Simulation summary

| Compound | Symmetry | Case | Functional | Remark | Core-level Zn 2p binding-energy shift (relative to the perfect crystal) [eV] | Initial-state part of the Zn 2p shift (relative to the perfect crystal) [eV] | Final-state (screening) part of the Zn 2p shift (relative to the perfect crystal) [eV] |
|---|---|---|---|---|---|---|---|
| monoclinic GaInO4Zn | P2/m | Zn_Ga–V_O complex, Ga and Zn ordered in rows, charge -1, on the O site with 2 Ga at 1.88 to 2.15 Å and 2 Zn at 1.97 Å, atom: Zn with 4 O at 2.04 to 2.21 Å, part of the defect | r2SCAN ΔSCF | such values missed their lab check, which had only other elements | -0.47 | 0.13 | -0.60 |